{"formula": "demicheleite-(Br) (bismuth sulfobromide)", "case": "(010) biaxial strain, ε = +2%", "xc": "PET-MAD-S 1.6+D3(BJ) (machine-learned potential)", "strain energy per atom [meV atom⁻¹]": 2.628, "mean biaxial stress (tension positive) [GPa]": 0.741}
{"formula": "monoclinic Si₄Ge₃Sn", "sg": "Pm", "case": "(100) biaxial strain, ε = -0.75%", "xc": "GFN1-xTB (tight binding)", "strain energy per atom [meV atom⁻¹]": 1.369, "mean biaxial stress (tension positive) [GPa]": -1.240}
{"formula": "KH3F4", "sg": "R-3c", "case": "+1.5% uniaxial strain along [1-100]", "xc": "PBE", "strain energy per atom [meV atom⁻¹]": 0.196, "longitudinal stress in uniaxial tension (+) or compression (−) [GPa]": 0.395}
{"formula": "double perovskite Ba₂CaOsO₆", "case": "(111) biaxial strain, ε = +2.25%", "xc": "PET-OMat-S (machine-learned potential)", "strain energy per atom [meV atom⁻¹]": 8.276, "mean biaxial stress (tension positive) [GPa]": 3.783}